Computed values

| Crystal | Space group | Functional | Remark | Adsorption energy of O by RPBE [eV] | Adsorption energy of CO by RPBE [eV] | Adsorption energy of O less that of CO by RPBE [eV] |
|---|---|---|---|---|---|---|
| MgNi$_{8}$Zn$_{11}$Ge$_{4}$(001) | Cm, #8 | RPBE | relaxed again to a volume 9% larger than its try's | 0.25 | -1.07 | 1.31 |